DFT results

Task: estimate the BEEF-vdW against the same mixture relaxed again result for Gd3BiO3 (#12) (compare: mixture).
Answer: BEEF-vdW decomposition energy ΔE_d (compound minus competing-phase mixture) -7 meV atom⁻¹

Q: What does BEEF-vdW against the same mixture relaxed again give for SrPd2Pt3 (#191) (compare: mixture)?
A: The BEEF-vdW decomposition energy ΔE_d (compound minus competing-phase mixture) is -13 meV atom⁻¹.

Task: estimate the BEEF-vdW against the same mixture relaxed again result for ordered Zr0.25Ti0.75N (#65) (compare: mixture).
Answer: BEEF-vdW decomposition energy ΔE_d (compound minus competing-phase mixture) 45 meV atom⁻¹

Task: estimate the BEEF-vdW against the same mixture relaxed again result for ScZr6N8 (#225) (compare: mixture).
Answer: BEEF-vdW decomposition energy ΔE_d (compound minus competing-phase mixture) 23 meV atom⁻¹

Task: estimate the BEEF-vdW against the same mixture relaxed again result for Ru3P2 (#164) (compare: mixture).
Answer: BEEF-vdW decomposition energy ΔE_d (compound minus competing-phase mixture) -21 meV atom⁻¹

Q: What does BEEF-vdW against the same mixture relaxed again give for La3Ni2B2N3 (I4/mmm) (compare: mixture)?
A: The BEEF-vdW decomposition energy ΔE_d (compound minus competing-phase mixture) is 10 meV atom⁻¹.

Q: What does BEEF-vdW against the same mixture relaxed again give for CoHf2N2 (#139) (compare: mixture)?
A: The BEEF-vdW decomposition energy ΔE_d (compound minus competing-phase mixture) is -14 meV atom⁻¹.

Q: What does BEEF-vdW against the same mixture relaxed again give for LaTi2Rh2 (I4/mmm) (compare: mixture)?
A: The BEEF-vdW decomposition energy ΔE_d (compound minus competing-phase mixture) is 56 meV atom⁻¹.

Task: estimate the BEEF-vdW against the same mixture relaxed again result for Ti4NbN4 (#87) (compare: mixture).
Answer: BEEF-vdW decomposition energy ΔE_d (compound minus competing-phase mixture) 28 meV atom⁻¹

Q: What does BEEF-vdW against the same mixture relaxed again give for ZrTaN3 (Ibca) (compare: mixture)?
A: The BEEF-vdW decomposition energy ΔE_d (compound minus competing-phase mixture) is -16 meV atom⁻¹.

Q: What does BEEF-vdW against the same mixture relaxed again give for CaPd5 (#191) (compare: mixture)?
A: The BEEF-vdW decomposition energy ΔE_d (compound minus competing-phase mixture) is 6 meV atom⁻¹.

Task: estimate the BEEF-vdW against the same mixture relaxed again result for Ga2Hf5N3 (#166) (compare: mixture).
Answer: BEEF-vdW decomposition energy ΔE_d (compound minus competing-phase mixture) 14 meV atom⁻¹